Computed values

| formula | symmetry | case | functional | result |
|---|---|---|---|---|
| Cd₂BaSb₂ | P-3m1 | - | GGA-PBE | C44 11.56 GPa; VRH Poisson's ratio 0.300; polycrystalline longitudinal sound velocity 3.111 km/s; polycrystalline shear wave velocity 1.664 km/s; Debye temperature derived from elastic moduli 171.6 K |
| CSi11 | R3 | - | PET-OMat-S (machine-learned potential) | C44 53.84 GPa |
| PtCoFe | P3m1 | - | EAM (force field) | C44 43.98 GPa; VRH Poisson's ratio 0.374; polycrystalline longitudinal sound velocity 4.158 km/s; polycrystalline shear wave velocity 1.862 km/s; Debye temperature derived from elastic moduli 271.0 K |
| CuRu3 | R-3m | - | SevenNet-l3i5 (machine-learned potential) | C44 76.60 GPa; VRH Poisson's ratio 0.378; polycrystalline longitudinal sound velocity 6.051 km/s; polycrystalline shear wave velocity 2.680 km/s; Debye temperature derived from elastic moduli 375.2 K |
| TiWNbC2 | R3m | - | PET-OMat-S (machine-learned potential) | C44 115.4 GPa; VRH Poisson's ratio 0.266; polycrystalline longitudinal sound velocity 6.529 km/s; polycrystalline shear wave velocity 3.684 km/s; Debye temperature derived from elastic moduli 529.0 K |
| TiZnCSe | R3m | cell parameters taken from ZnTiCS | SevenNet-l3i5 (machine-learned potential) | C44 5.30 GPa |
| SnSi₅ | P3m1 | cell parameters taken from GeSi₅ | PET-MAD-S 1.6 (machine-learned potential) | C44 38.60 GPa |
| GaIn₂N₃ | P3m1 | - | PET-MAD-S 1.6 (machine-learned potential) | C44 54.17 GPa; VRH Poisson's ratio 0.312; Vickers hardness (empirical model) 9.673 GPa; polycrystalline longitudinal sound velocity 5.937 km/s; polycrystalline shear wave velocity 3.100 km/s; Debye temperature derived from elastic moduli 426.7 K |